Relaxed structures from a DFT study of Sn at the coincidence interface of Ir(111) with Si-terminated 3C-SiC(111)

They can include metastable forms and reference structures, such as a clean host or a free molecule. Learned potentials proposed many of the starting structures, and made any amorphous part.

A periodic cell (C36Ir71Si36Sn), relaxed in r2SCAN with the first 30 atoms held:
144
Lattice="8.1561 4.7089 0 -8.1561 4.7089 0 0 0 23.4848" pbc="T T T"
Si -2.705 1.571 20.454
Si -0.006 3.128 20.454
Si -2.704 4.687 20.454
Si 2.733 4.686 20.454
Si -5.423 6.28 20.454
Si 0.014 6.28 20.454
Si -2.725 7.837 20.454
Si 2.712 7.837 20.454
Si 0.015 9.395 20.454
C -1.805 3.129 20.968
C 3.632 3.129 20.968
C 0.914 7.838 20.968
C 0.914 1.559 21.086
C -4.524 4.698 21.055
C 0.914 4.698 21.055
C 6.351 4.698 21.055
C -1.805 6.268 21.086
C 3.632 6.268 21.086
Ir -0.452 0.756 23.014
Ir -4.537 3.143 23.014
Ir 0.901 3.143 23.014
Ir -5.864 5.487 23.014
Ir -3.17 5.465 23.014
Ir -0.427 5.487 23.014
Ir 2.267 5.465 23.014
Ir 5.011 5.487 23.014
Ir -1.818 7.852 23.014
Ir -1.805 3.129 23.057
Ir 3.632 3.129 23.057
Ir 0.914 7.838 23.057
Ir -3.172 2.336 1.737
Ir -0.433 2.341 1.741
Ir 2.265 2.333 1.74
Ir -7.25 4.712 1.74
Ir -4.524 4.697 1.678
Ir -1.813 4.71 1.738
Ir 0.912 4.699 1.678
Ir 3.628 4.711 1.738
Ir 6.348 4.697 1.679
Ir -0.452 7.043 1.737
Ir 2.284 7.049 1.738
Ir -3.152 7.051 1.738
Ir -1.803 1.556 3.925
Ir -5.881 3.918 3.923
Ir -3.164 3.911 3.94
Ir -0.442 3.919 3.924
Ir 2.268 3.914 3.924
Ir 4.99 3.916 3.939
Ir -4.521 6.263 3.925
Ir 0.916 6.27 3.94
Ir -0.451 8.623 3.925
Ir 0.913 1.559 3.964
Ir -1.806 6.268 3.957
Ir 3.632 6.268 3.958
Ir -4.522 3.135 6.149
Ir 2.269 5.482 6.15
Ir 4.998 5.483 6.15
Ir -0.453 0.782 6.152
Ir -1.818 3.139 6.159
Ir 0.926 3.132 6.152
Ir 3.648 3.139 6.159
Ir -5.883 5.475 6.152
Ir -3.171 5.497 6.151
Ir -0.452 5.472 6.151
Ir -1.788 7.838 6.152
Ir 0.915 7.823 6.159
Ir -0.464 2.353 8.338
Ir 2.291 2.358 8.339
Ir -7.238 4.679 8.338
Ir -3.176 2.359 8.364
Ir -4.527 4.709 8.376
Ir -1.795 4.702 8.379
Ir 0.91 4.692 8.376
Ir 3.651 4.703 8.363
Ir 6.362 4.699 8.376
Ir -3.166 7.045 8.38
Ir 2.268 7.036 8.363
Ir -0.451 7.061 8.38
Ir -1.925 1.554 10.591
Sn 0.916 1.56 10.632
Ir -5.815 3.812 10.591
Ir -0.405 3.86 10.625
Ir 5.023 3.856 10.603
Ir -3.129 3.972 10.604
Ir 2.327 4.024 10.591
Ir -4.589 6.261 10.626
Ir -1.804 6.27 10.574
Ir 0.848 6.272 10.604
Ir 3.635 6.269 10.552
Ir -0.417 8.686 10.624
Si -2.635 1.558 12.898
Si -5.465 3.194 12.898
Si -0.041 3.223 12.94
Si 5.408 3.197 12.894
Si -2.751 4.631 12.895
Si 2.688 4.635 12.898
Si -5.323 6.264 12.94
Si 0.087 6.267 12.894
Si -0.048 9.318 12.939
C 0.914 1.559 13.445
C -1.804 6.268 13.42
C 3.633 6.268 13.43
C -1.812 3.13 13.613
C 3.638 3.135 13.613
C -4.517 4.69 13.621
C 0.918 4.708 13.621
C 6.342 4.697 13.62
C 0.917 7.83 13.613
Si 0.914 1.559 15.404
Si -1.804 6.268 15.401
Si 3.633 6.268 15.404
Si -1.808 3.129 15.466
Si 3.635 3.132 15.466
Si -4.521 4.695 15.472
Si 0.917 4.702 15.472
Si 6.347 4.699 15.472
Si 0.916 7.835 15.466
C -0.891 1.562 16.061
C -3.62 3.118 16.064
C 1.819 3.121 16.06
C -6.342 4.704 16.061
C -0.905 4.705 16.059
C 4.531 4.706 16.064
C -3.608 6.27 16.058
C 1.831 6.271 16.064
C -0.901 7.828 16.058
Si -0.893 1.561 17.946
Si -3.619 3.121 17.948
Si 1.819 3.123 17.946
Si -6.34 4.703 17.946
Si -0.903 4.704 17.945
Si 4.533 4.704 17.948
Si -3.61 6.27 17.945
Si 1.827 6.27 17.948
Si -0.901 7.831 17.945
C -5.42 3.13 18.559
C 0.017 3.13 18.558
C -2.717 4.706 18.558
C 2.72 4.706 18.559
C -5.433 6.259 18.558
C 0.004 6.259 18.558
C 5.442 6.259 18.559
C -2.702 7.839 18.558
C 0.002 9.415 18.558

A periodic cell (C36Ir71Si36Sn), relaxed in r2SCAN with the first 30 atoms held:
144
Lattice="8.1561 4.7089 0 -8.1561 4.7089 0 0 0 23.4848" pbc="T T T"
Si -2.705 1.571 20.454
Si -0.006 3.128 20.454
Si -2.704 4.687 20.454
Si 2.733 4.686 20.454
Si -5.423 6.28 20.454
Si 0.014 6.28 20.454
Si -2.725 7.837 20.454
Si 2.712 7.837 20.454
Si 0.015 9.395 20.454
C -1.805 3.129 20.968
C 3.632 3.129 20.968
C 0.914 7.838 20.968
C 0.914 1.559 21.086
C -4.524 4.698 21.055
C 0.914 4.698 21.055
C 6.351 4.698 21.055
C -1.805 6.268 21.086
C 3.632 6.268 21.086
Ir -0.452 0.756 23.014
Ir -4.537 3.143 23.014
Ir 0.901 3.143 23.014
Ir -5.864 5.487 23.014
Ir -3.17 5.465 23.014
Ir -0.427 5.487 23.014
Ir 2.267 5.465 23.014
Ir 5.011 5.487 23.014
Ir -1.818 7.852 23.014
Ir -1.805 3.129 23.057
Ir 3.632 3.129 23.057
Ir 0.914 7.838 23.057
Ir -3.173 2.334 1.747
Ir -0.435 2.342 1.739
Ir 2.266 2.335 1.736
Ir -7.249 4.713 1.748
Ir -4.525 4.697 1.674
Ir -1.811 4.71 1.737
Ir 0.912 4.697 1.679
Ir 3.625 4.71 1.738
Ir 6.349 4.697 1.675
Ir -3.152 7.049 1.749
Ir -0.452 7.043 1.737
Ir 2.284 7.05 1.737
Ir -1.799 1.555 3.934
Ir -5.877 3.914 3.933
Ir -3.166 3.919 3.934
Ir -0.446 3.916 3.932
Ir 2.272 3.914 3.932
Ir 4.993 3.922 3.933
Ir -4.526 6.265 3.933
Ir 0.916 6.268 3.933
Ir -0.452 8.62 3.934
Ir 0.913 1.551 3.951
Ir -1.813 6.273 3.951
Ir 3.638 6.272 3.95
Ir 0.924 3.112 6.128
Ir -0.463 5.487 6.129
Ir 2.284 5.5 6.13
Ir -0.45 0.778 6.157
Ir -4.509 3.129 6.155
Ir -1.799 3.133 6.196
Ir 3.629 3.133 6.196
Ir -5.888 5.474 6.156
Ir -3.17 5.495 6.157
Ir 4.992 5.481 6.156
Ir -1.799 7.84 6.155
Ir 0.914 7.833 6.196
Ir -3.169 2.347 8.387
Ir -0.461 2.305 8.378
Ir 2.282 2.311 8.374
Ir -7.236 4.705 8.387
Ir -4.523 4.699 8.378
Ir -1.836 4.711 8.373
Ir 3.677 4.706 8.379
Ir 6.352 4.7 8.377
Ir -3.16 7.049 8.386
Ir -0.47 7.091 8.379
Ir 2.301 7.077 8.373
Sn 0.915 4.7 8.458
Ir -1.87 1.555 10.609
Ir 0.915 1.585 10.579
Ir -5.855 3.876 10.61
Ir 5.031 3.86 10.608
Ir -3.143 3.959 10.61
Ir -4.57 6.265 10.61
Ir -1.783 6.257 10.579
Ir 3.612 6.258 10.579
Ir -0.417 8.684 10.608
Ir -0.457 3.855 10.684
Ir 2.332 3.934 10.684
Ir 0.869 6.31 10.684
Si -2.635 1.558 12.898
Si -5.466 3.194 12.896
Si -0.015 3.193 12.922
Si 5.408 3.195 12.899
Si -2.75 4.633 12.896
Si 2.682 4.647 12.922
Si -5.354 6.267 12.895
Si 0.075 6.255 12.922
Si -0.031 9.342 12.898
C 0.918 1.554 13.432
C -1.81 6.267 13.433
C 3.635 6.273 13.433
C -1.803 3.128 13.601
C 3.633 3.131 13.601
C -4.523 4.698 13.604
C 0.914 4.698 13.634
C 6.351 4.698 13.606
C 0.912 7.836 13.601
Si 0.916 1.556 15.403
Si -1.808 6.268 15.404
Si 3.634 6.271 15.404
Si -1.804 3.129 15.458
Si 3.632 3.129 15.457
Si -4.524 4.698 15.46
Si 0.914 4.698 15.479
Si 6.351 4.698 15.461
Si 0.914 7.837 15.458
C -0.89 1.561 16.055
C -3.618 3.122 16.057
C 1.819 3.118 16.061
C -6.342 4.703 16.057
C -0.908 4.705 16.061
C 4.532 4.705 16.055
C -3.611 6.27 16.057
C 1.83 6.272 16.061
C -0.901 7.829 16.055
Si -0.893 1.561 17.943
Si -3.619 3.123 17.944
Si 1.819 3.121 17.946
Si -6.34 4.702 17.944
Si -0.905 4.703 17.946
Si 4.534 4.703 17.943
Si -3.612 6.27 17.944
Si 1.827 6.271 17.946
Si -0.901 7.832 17.943
C -5.42 3.13 18.558
C 0.016 3.13 18.557
C -2.718 4.706 18.558
C 2.721 4.706 18.557
C -5.433 6.258 18.558
C 0.004 6.26 18.557
C 5.441 6.259 18.556
C -2.702 7.839 18.556
C 0.001 9.415 18.556

A periodic cell (C36Ir71Si36Sn), relaxed in r2SCAN with the first 30 atoms held:
144
Lattice="8.1561 4.7089 0 -8.1561 4.7089 0 0 0 23.4848" pbc="T T T"
Si -2.705 1.571 20.454
Si -0.006 3.128 20.454
Si -2.704 4.687 20.454
Si 2.733 4.686 20.454
Si -5.423 6.28 20.454
Si 0.014 6.28 20.454
Si -2.725 7.837 20.454
Si 2.712 7.837 20.454
Si 0.015 9.395 20.454
C -1.805 3.129 20.968
C 3.632 3.129 20.968
C 0.914 7.838 20.968
C 0.914 1.559 21.086
C -4.524 4.698 21.055
C 0.914 4.698 21.055
C 6.351 4.698 21.055
C -1.805 6.268 21.086
C 3.632 6.268 21.086
Ir -0.452 0.756 23.014
Ir -4.537 3.143 23.014
Ir 0.901 3.143 23.014
Ir -5.864 5.487 23.014
Ir -3.17 5.465 23.014
Ir -0.427 5.487 23.014
Ir 2.267 5.465 23.014
Ir 5.011 5.487 23.014
Ir -1.818 7.852 23.014
Ir -1.805 3.129 23.057
Ir 3.632 3.129 23.057
Ir 0.914 7.838 23.057
Ir -3.172 2.337 1.74
Ir -0.435 2.343 1.74
Ir 2.269 2.335 1.748
Ir -7.248 4.71 1.743
Ir -4.526 4.698 1.674
Ir -1.812 4.711 1.746
Ir 0.912 4.699 1.673
Ir 3.625 4.711 1.743
Ir 6.348 4.702 1.685
Ir -0.454 7.045 1.739
Ir -3.152 7.051 1.739
Ir 2.28 7.05 1.752
Ir -1.803 1.547 3.925
Ir -5.881 3.921 3.938
Ir -3.168 3.915 3.934
Ir -0.443 3.918 3.931
Ir 2.268 3.916 3.938
Ir 4.992 3.913 3.936
Ir -4.53 6.271 3.924
Ir 0.92 6.268 3.924
Ir -0.447 8.62 3.939
Ir 0.909 1.559 3.967
Ir -1.807 6.271 3.964
Ir 3.636 6.268 3.967
Ir -3.179 5.499 6.142
Ir -0.434 5.485 6.13
Ir -0.455 0.779 6.161
Ir -4.51 3.135 6.164
Ir -1.802 3.11 6.157
Ir 0.922 3.135 6.162
Ir 3.633 3.132 6.201
Ir -5.885 5.478 6.16
Ir 2.269 5.497 6.158
Ir 4.992 5.471 6.161
Ir -1.793 7.833 6.169
Ir 0.917 7.842 6.2
Ir -3.185 2.317 8.377
Ir -0.422 2.313 8.383
Ir 2.266 2.348 8.393
Ir -7.235 4.712 8.392
Ir -4.558 4.707 8.37
Ir 0.947 4.709 8.366
Ir 3.633 4.71 8.39
Ir 6.354 4.702 8.38
Ir 2.277 7.049 8.388
Ir -3.173 7.083 8.404
Ir -0.438 7.086 8.4
Sn -1.807 4.708 8.463
Ir -1.854 1.583 10.608
Ir 0.924 1.557 10.592
Ir -5.863 3.87 10.611
Ir 5.014 3.896 10.613
Ir 2.304 3.964 10.609
Ir -4.561 6.26 10.609
Ir 0.859 6.261 10.602
Ir 3.637 6.274 10.588
Ir -0.419 8.681 10.611
Ir -3.169 3.941 10.683
Ir -0.38 3.853 10.679
Ir -1.806 6.309 10.712
Si -2.636 1.565 12.894
Si -5.467 3.201 12.894
Si -0.038 3.195 12.929
Si 5.406 3.204 12.892
Si -2.75 4.634 12.911
Si 2.684 4.636 12.892
Si -5.353 6.268 12.891
Si 0.083 6.266 12.892
Si -0.034 9.344 12.893
C 0.912 1.561 13.421
C -1.806 6.274 13.421
C 3.63 6.272 13.418
C -1.81 3.129 13.62
C 3.631 3.131 13.594
C -4.527 4.702 13.61
C 0.914 4.702 13.609
C 6.35 4.704 13.602
C 0.911 7.839 13.595
Si 0.913 1.56 15.401
Si -1.806 6.272 15.401
Si 3.63 6.271 15.397
Si -1.809 3.129 15.467
Si 3.631 3.131 15.451
Si -4.527 4.7 15.462
Si 0.913 4.702 15.463
Si 6.349 4.702 15.457
Si 0.912 7.839 15.451
C -0.89 1.562 16.057
C -3.624 3.121 16.058
C 1.817 3.121 16.053
C -6.345 4.705 16.054
C -0.907 4.708 16.055
C 4.53 4.707 16.051
C -3.61 6.273 16.052
C 1.827 6.274 16.054
C -0.902 7.832 16.052
Si -0.892 1.561 17.944
Si -3.622 3.123 17.944
Si 1.818 3.123 17.941
Si -6.342 4.704 17.942
Si -0.904 4.706 17.944
Si 4.533 4.704 17.94
Si -3.612 6.271 17.941
Si 1.826 6.271 17.942
Si -0.902 7.833 17.941
C -5.422 3.131 18.556
C 0.017 3.131 18.555
C -2.719 4.707 18.555
C 2.719 4.707 18.555
C -5.434 6.26 18.554
C 0.003 6.261 18.555
C 5.441 6.26 18.555
C -2.703 7.84 18.554
C 0.001 9.415 18.556

A periodic cell (C36Ir71Si36Sn), relaxed in r2SCAN with the first 30 atoms held:
144
Lattice="8.1561 4.7089 0 -8.1561 4.7089 0 0 0 23.4848" pbc="T T T"
Si -2.705 1.571 20.454
Si -0.006 3.128 20.454
Si -2.704 4.687 20.454
Si 2.733 4.686 20.454
Si -5.423 6.28 20.454
Si 0.014 6.28 20.454
Si -2.725 7.837 20.454
Si 2.712 7.837 20.454
Si 0.015 9.395 20.454
C -1.805 3.129 20.968
C 3.632 3.129 20.968
C 0.914 7.838 20.968
C 0.914 1.559 21.086
C -4.524 4.698 21.055
C 0.914 4.698 21.055
C 6.351 4.698 21.055
C -1.805 6.268 21.086
C 3.632 6.268 21.086
Ir -0.452 0.756 23.014
Ir -4.537 3.143 23.014
Ir 0.901 3.143 23.014
Ir -5.864 5.487 23.014
Ir -3.17 5.465 23.014
Ir -0.427 5.487 23.014
Ir 2.267 5.465 23.014
Ir 5.011 5.487 23.014
Ir -1.818 7.852 23.014
Ir -1.805 3.129 23.057
Ir 3.632 3.129 23.057
Ir 0.914 7.838 23.057
Ir -3.178 2.344 1.742
Ir 2.259 2.345 1.739
Ir -0.44 2.352 1.743
Ir -7.256 4.719 1.738
Ir -4.531 4.707 1.673
Ir -1.818 4.72 1.742
Ir 0.905 4.708 1.675
Ir 3.62 4.721 1.738
Ir 6.343 4.706 1.673
Ir -3.161 7.061 1.742
Ir -0.458 7.056 1.742
Ir 2.278 7.061 1.74
Ir -1.817 1.578 3.929
Ir -5.894 3.938 3.924
Ir -3.179 3.932 3.932
Ir -0.455 3.937 3.934
Ir 2.256 3.935 3.928
Ir 4.978 3.935 3.931
Ir -4.536 6.286 3.934
Ir 0.903 6.289 3.936
Ir -0.462 8.646 3.933
Ir 0.903 1.58 3.959
Ir -1.819 6.288 3.956
Ir 3.619 6.288 3.962
Ir -0.469 0.795 6.132
Ir -4.532 3.163 6.148
Ir -3.197 5.522 6.14
Ir 2.261 5.52 6.135
Ir -1.812 7.858 6.145
Ir -1.819 3.15 6.186
Ir 0.906 3.159 6.158
Ir 3.609 3.157 6.193
Ir -5.908 5.501 6.15
Ir -0.465 5.504 6.15
Ir 4.979 5.505 6.15
Ir 0.9 7.866 6.188
Ir 0.917 4.749 8.335
Ir 6.339 4.726 8.347
Ir -1.851 4.754 8.333
Ir -0.459 2.347 8.358
Ir -3.195 2.389 8.384
Ir 2.23 2.377 8.396
Ir -7.258 4.744 8.389
Ir -4.555 4.744 8.361
Ir 3.627 4.753 8.367
Ir -3.196 7.088 8.367
Ir -0.474 7.096 8.378
Ir 2.255 7.088 8.368
Ir -1.934 1.537 10.58
Ir -5.881 3.921 10.615
Ir 4.996 3.917 10.618
Ir -3.184 4 10.615
Sn -0.479 3.977 10.572
Ir 2.356 3.989 10.585
Ir -4.601 6.3 10.606
Ir 0.839 6.34 10.612
Ir 3.581 6.338 10.557
Ir -1.862 6.384 10.566
Ir -0.441 8.719 10.601
Ir 0.856 1.676 10.714
Si -2.62 1.513 12.875
Si -5.444 3.165 12.884
Si 5.426 3.172 12.887
Si -2.738 4.607 12.899
Si 2.729 4.602 12.874
Si -5.315 6.221 12.903
Si 0.102 6.245 12.899
Si -0.006 9.293 12.899
Si 0.076 3.032 13.075
C -1.784 6.236 13.428
C 3.656 6.238 13.428
C 0.979 1.454 13.523
C -1.752 3.086 13.577
C 3.654 3.096 13.601
C 0.936 4.64 13.583
C -4.495 4.657 13.618
C 6.376 4.668 13.606
C 0.94 7.796 13.609
Si -1.789 6.245 15.399
Si 3.652 6.24 15.393
Si 0.949 1.504 15.459
Si -1.779 3.1 15.455
Si 3.652 3.102 15.456
Si -4.501 4.668 15.469
Si 0.933 4.666 15.461
Si 6.369 4.671 15.46
Si 0.932 7.806 15.462
C -3.594 3.091 16.049
C -0.887 4.679 16.05
C 1.846 6.238 16.049
C -0.871 1.533 16.063
C 1.837 3.092 16.063
C -6.314 4.659 16.081
C 4.55 4.68 16.054
C -3.592 6.246 16.057
C -0.884 7.804 16.056
Si -0.884 1.544 17.95
Si -3.604 3.105 17.942
Si -0.892 4.688 17.942
Si 4.545 4.687 17.942
Si 1.837 6.25 17.942
Si -3.6 6.255 17.944
Si -0.891 7.816 17.944
Si 1.831 3.108 17.95
Si -6.325 4.679 17.959
C 0.026 3.116 18.556
C -2.707 4.692 18.553
C 2.731 4.692 18.556
C -5.423 6.244 18.558
C 0.014 6.245 18.554
C 5.451 6.244 18.557
C -2.693 7.826 18.555
C 2.749 7.818 18.557
C 0.012 9.399 18.558

A slab (C36Ir72Si36Sn, net moment 5 μB), relaxed in r2SCAN with the first 30 atoms held:
145
Lattice="8.1561 4.7089 0 -8.1561 4.7089 0 0 0 34.1" pbc="T T F"
Si -2.704 1.57 14.015
Si -0.006 3.127 14.015
Si -2.704 4.686 14.015
Si 2.734 4.686 14.015
Si -5.423 6.279 14.015
Si 0.014 6.279 14.015
Si -2.725 7.836 14.015
Si 2.713 7.836 14.015
Si 0.015 9.395 14.015
C -1.805 3.128 14.529
C 3.633 3.128 14.529
C 0.914 7.837 14.529
C 0.914 1.558 14.646
C -4.523 4.697 14.616
C 0.914 4.697 14.616
C 6.351 4.697 14.616
C -1.805 6.267 14.646
C 3.633 6.267 14.646
Ir -0.451 0.755 16.574
Ir -4.536 3.142 16.574
Ir -1.805 3.128 16.617
Ir 0.901 3.142 16.574
Ir 3.633 3.128 16.617
Ir -5.864 5.487 16.574
Ir -3.17 5.464 16.574
Ir -0.426 5.486 16.574
Ir 2.267 5.464 16.574
Ir 5.011 5.486 16.574
Ir 0.914 7.837 16.617
Ir -1.818 7.851 16.574
Sn -4.524 4.698 4.441
Si 0.008 3.128 6.487
Si -5.402 3.176 6.494
Si -2.766 4.698 6.494
Si 2.726 4.698 6.487
Si -5.402 6.219 6.494
Si 0.007 6.267 6.487
Si 5.446 6.265 6.487
Si -2.71 7.838 6.487
Si 0.006 9.407 6.487
C 0.924 1.555 7.065
C -1.813 3.135 7.061
C 3.631 3.118 7.061
C 0.914 4.698 7.08
C 6.351 4.698 7.081
C -1.813 6.26 7.065
C 3.631 6.278 7.065
C 0.924 7.84 7.061
C -4.523 4.698 7.243
Si 0.917 1.556 8.983
Si -1.808 3.13 8.979
Si 3.632 3.124 8.979
Si 0.914 4.698 8.987
Si 6.351 4.698 8.986
Si -1.808 6.265 8.983
Si 3.632 6.271 8.983
Si 0.917 7.839 8.979
Si -4.524 4.698 9.076
C -0.899 1.562 9.587
C -3.609 3.119 9.618
C 1.823 3.128 9.591
C -6.348 4.695 9.618
C -0.9 4.695 9.591
C 4.536 4.695 9.587
C -3.614 6.279 9.618
C 1.819 6.27 9.591
C -0.895 7.836 9.587
Si -0.899 1.561 11.494
Si -3.611 3.121 11.51
Si 1.822 3.128 11.495
Si -6.345 4.696 11.51
Si -0.9 4.696 11.495
Si 4.537 4.696 11.494
Si -3.614 6.276 11.51
Si 1.819 6.269 11.495
Si -0.897 7.837 11.494
C 0.018 3.127 12.102
C -2.714 4.708 12.107
C 2.722 4.707 12.102
C 8.155 4.707 12.107
C -5.436 6.26 12.107
C 0.001 6.259 12.102
C 5.441 6.255 12.107
C -2.698 7.84 12.107
C 2.736 7.835 12.107
Ir -4.527 4.696 18.726
Ir 0.911 4.696 18.726
Ir 6.348 4.696 18.726
Ir -3.174 2.333 18.791
Ir -0.435 2.338 18.792
Ir 2.263 2.333 18.791
Ir -7.249 4.71 18.791
Ir -1.811 4.71 18.791
Ir 3.626 4.71 18.791
Ir -3.153 7.047 18.792
Ir -0.456 7.042 18.791
Ir 2.284 7.047 18.792
Ir -1.805 1.558 20.984
Ir 0.913 1.558 21.019
Ir -5.881 3.914 20.983
Ir -3.165 3.914 20.984
Ir -0.443 3.914 20.983
Ir 2.272 3.914 20.984
Ir 4.994 3.914 20.983
Ir -4.524 6.266 20.984
Ir -1.805 6.267 21.019
Ir 0.913 6.266 20.984
Ir 3.632 6.267 21.019
Ir -0.446 8.623 20.984
Ir -0.448 0.775 23.223
Ir -4.522 3.128 23.223
Ir -1.805 3.128 23.226
Ir 0.916 3.128 23.223
Ir 3.632 3.128 23.226
Ir -5.883 5.481 23.223
Ir -3.166 5.484 23.223
Ir -0.446 5.481 23.223
Ir 2.271 5.484 23.223
Ir 4.991 5.481 23.223
Ir -1.803 7.837 23.223
Ir 0.914 7.837 23.226
Ir -3.164 2.344 25.433
Ir -0.446 2.344 25.433
Ir 2.274 2.344 25.433
Ir -7.242 4.698 25.433
Ir -4.524 4.698 25.427
Ir -1.805 4.698 25.433
Ir 0.914 4.698 25.427
Ir 3.632 4.698 25.433
Ir 6.351 4.698 25.427
Ir -3.164 7.053 25.433
Ir -0.445 7.053 25.433
Ir 2.273 7.053 25.433
Ir -1.805 1.558 27.602
Ir 0.914 1.559 27.603
Ir -5.881 3.913 27.602
Ir -3.164 3.914 27.602
Ir -0.444 3.914 27.602
Ir 2.273 3.914 27.602
Ir 4.993 3.913 27.602
Ir -4.524 6.267 27.602
Ir -1.804 6.268 27.603
Ir 0.913 6.267 27.602
Ir 3.633 6.268 27.603
Ir -0.445 8.623 27.602

A slab (C36Ir72Si36Sn, net moment 2.8 μB), relaxed in r2SCAN with the first 30 atoms held:
145
Lattice="8.1561 4.7089 0 -8.1561 4.7089 0 0 0 34.1" pbc="T T F"
Si -2.704 1.57 14.015
Si -0.006 3.127 14.015
Si -2.704 4.686 14.015
Si 2.734 4.686 14.015
Si -5.423 6.279 14.015
Si 0.014 6.279 14.015
Si -2.725 7.836 14.015
Si 2.713 7.836 14.015
Si 0.015 9.395 14.015
C -1.805 3.128 14.529
C 3.633 3.128 14.529
C 0.914 7.837 14.529
C 0.914 1.558 14.646
C -4.523 4.697 14.616
C 0.914 4.697 14.616
C 6.351 4.697 14.616
C -1.805 6.267 14.646
C 3.633 6.267 14.646
Ir -0.451 0.755 16.574
Ir -4.536 3.142 16.574
Ir -1.805 3.128 16.617
Ir 0.901 3.142 16.574
Ir 3.633 3.128 16.617
Ir -5.864 5.487 16.574
Ir -3.17 5.464 16.574
Ir -0.426 5.486 16.574
Ir 2.267 5.464 16.574
Ir 5.011 5.486 16.574
Ir 0.914 7.837 16.617
Ir -1.818 7.851 16.574
Sn -0.899 1.559 4.383
Si -2.654 1.558 6.447
Si -0.02 3.079 6.448
Si -0.022 0.041 6.451
Si 2.729 4.694 6.468
Si 0.005 6.267 6.473
Si 2.728 7.839 6.473
Si -2.703 4.684 6.562
Si -5.446 6.267 6.564
Si -2.702 7.851 6.564
C 0.904 4.681 7.03
C 3.652 6.267 7.031
C 0.902 7.857 7.029
C 0.925 1.559 7.144
C -1.81 3.137 7.138
C 3.632 3.129 7.084
C -4.525 4.695 7.085
C 6.345 4.689 7.144
C -1.802 6.267 7.085
Si 0.918 1.559 9.018
Si -1.807 3.132 9.012
Si 3.63 3.132 8.998
Si -4.526 4.693 9.002
Si 0.91 4.691 8.96
Si 6.348 4.694 9.017
Si -1.8 6.267 9.003
Si 3.64 6.267 8.961
Si 0.909 7.845 8.958
C -0.9 1.561 9.615
C -3.619 3.124 9.602
C 1.822 3.135 9.603
C -6.338 4.689 9.602
C -0.894 4.697 9.602
C 4.532 4.699 9.603
C -3.619 6.269 9.598
C 1.818 6.27 9.559
C -0.891 7.835 9.602
Si -0.9 1.56 11.508
Si -3.619 3.125 11.501
Si 1.821 3.133 11.501
Si -6.337 4.691 11.501
Si -0.895 4.697 11.501
Si 4.534 4.699 11.501
Si -3.618 6.268 11.501
Si 1.819 6.269 11.481
Si -0.892 7.835 11.502
C 0.018 3.127 12.108
C -8.152 4.706 12.108
C -2.714 4.706 12.104
C 2.72 4.711 12.104
C -5.437 6.259 12.103
C 0.005 6.259 12.104
C 5.438 6.259 12.108
C -2.701 7.836 12.103
C 2.734 7.832 12.104
Ir -4.526 4.695 18.726
Ir 0.911 4.695 18.726
Ir 6.349 4.695 18.726
Ir -3.174 2.332 18.791
Ir -0.434 2.337 18.792
Ir 2.264 2.332 18.791
Ir -7.248 4.709 18.792
Ir -1.811 4.709 18.791
Ir 3.627 4.709 18.792
Ir -3.152 7.046 18.792
Ir -0.455 7.041 18.791
Ir 2.285 7.046 18.792
Ir -1.804 1.556 20.984
Ir 0.915 1.556 21.019
Ir -5.88 3.912 20.983
Ir -3.164 3.912 20.985
Ir -0.442 3.912 20.984
Ir 2.273 3.912 20.985
Ir 4.995 3.912 20.984
Ir -4.523 6.265 20.985
Ir -1.804 6.265 21.019
Ir 0.915 6.265 20.984
Ir 3.633 6.265 21.019
Ir -0.445 8.621 20.985
Ir -0.446 0.772 23.223
Ir -4.52 3.126 23.223
Ir -1.803 3.126 23.227
Ir 0.917 3.126 23.223
Ir 3.634 3.126 23.227
Ir -5.882 5.479 23.223
Ir -3.165 5.481 23.223
Ir -0.444 5.479 23.223
Ir 2.273 5.481 23.223
Ir 4.993 5.479 23.223
Ir -1.801 7.835 23.223
Ir 0.915 7.835 23.227
Ir -3.162 2.341 25.433
Ir -0.444 2.341 25.433
Ir 2.276 2.341 25.433
Ir -7.241 4.695 25.433
Ir -4.522 4.695 25.428
Ir -1.803 4.695 25.433
Ir 0.916 4.695 25.428
Ir 3.634 4.695 25.433
Ir 6.353 4.695 25.428
Ir -0.443 7.05 25.433
Ir -3.162 7.05 25.433
Ir 2.275 7.05 25.433
Ir -1.803 1.555 27.603
Ir 0.917 1.556 27.603
Ir -5.879 3.91 27.602
Ir -3.162 3.911 27.602
Ir -0.442 3.91 27.602
Ir 2.276 3.911 27.602
Ir 4.996 3.91 27.602
Ir -4.522 6.264 27.603
Ir -1.802 6.265 27.603
Ir 0.915 6.264 27.603
Ir 3.635 6.265 27.603
Ir -0.443 8.62 27.602
